Calculated properties

| crystal | system | method | remark | nuclear quadrupole interaction constant C_Q(¹¹⁵In) [MHz] | quadrupolar asymmetry parameter η_Q |
|---|---|---|---|---|---|
| reduced-density amorphous InGaZnO4 (ρ = 5.53 g cm⁻³) | In atom (bonded to 6 O; to 5 O without the defect; 2.68 Å from the defect) at interstitial H (charge +1; as a hydroxyl; nearest metals In at 2.6 Å, In at 2.6 Å, In at 2.7 Å, Ga at 2.8 Å and Ga at 2.8 Å) | DFT (r2SCAN) | such values missed their lab check, which had only other elements; a learned potential made the glass; includes a lasting rearrangement of the glass | -237 | 0.45 |